First-principles data

- SrCaSnN (Cmcm): r2SCAN meta-GGA Sr-4d N(EF) per eV per Sr atom 0.073, Ca-3d N(EF) per eV per Ca atom 0.021, Sn-5s N(EF) per eV per Sn atom 0.031, Sn-5p N(EF) per eV per Sn atom 0.35, N-2p N(EF) per eV per N atom 0.094
- As3 Ba2 Br1 O6 (P2₁/m): r2SCAN meta-GGA Vzz(Br) -4.06 ×10²¹ V/m², (Vxx − Vyy)/Vzz at the Br site 0.72, absolute value of eQV_zz/h at the bromine nucleus 30.3 MHz, highest zero-field quadrupole resonance frequency of the Br nuclei 16.4 MHz
- Au1 Pt1 Sr4 (P4/mmm): r2SCAN meta-GGA Fermi-level density of states 0.62 per eV per atom
- Ag3 Mg2 Y1 (P4/mmm): r2SCAN meta-GGA spectral width of the indefinite-permittivity range 0.00 eV, average interband dielectric loss factor ε″ over the 800–2500 nm band 32
- Cl1 N2 Sr2 (C2/c): r2SCAN shifted to the HSE06 gap refractive index n (λ → ∞) 2.76, high-frequency dielectric constant 7.63, optical anisotropy Δn in the long-wavelength limit 1.414, double refraction for 589 nm light 0.423, energy at which direct absorption first reaches 1 per micrometre 1.22 eV, theoretical absorption onset energy minus bandgap 0.20 eV
- Au2 Mg1 Zr1 (P4/mmm): r2SCAN meta-GGA Zr-4d N(EF) per eV per Zr atom 1.00, Au-5d N(EF) per eV per Au atom 0.090
- Nb1 Se4 W1 (P6̄m2): r2SCAN+rVV10 formation energy per atom -0.79 eV atom⁻¹
- Rh2 Ta3 V3 (R32): r2SCAN meta-GGA absorptive part of the interband relative permittivity at 3 eV 14, absorptive part of the interband relative permittivity at 5 eV 13
- Ca1 Se2 Sn1 (P4/mmm): r2SCAN+rVV10 average QTAIM charge of Ca 1.51 e, average QTAIM charge of Sn 0.90 e, average QTAIM charge of Se -1.20 e
- CaY2Cu4Ga2 (C2/m): r2SCAN meta-GGA number of 4p electrons per gallium atom in filled states 3.1, centroid of the occupied Ga 4p PDOS (EF = 0) -2.54 eV
- Ag5 Ga1 Mg6 (Cmmm): r2SCAN meta-GGA real part of the dielectric function at 633 nm -26, imaginary part of the relative permittivity at 633 nm 19
- Mg3Rh2Ga2 (R-3m): r2SCAN meta-GGA Rh-4d N(EF) per eV per Rh atom 0.60, Ga-4s N(EF) per eV per Ga atom 0.064, Ga-4p N(EF) per eV per Ga atom 0.60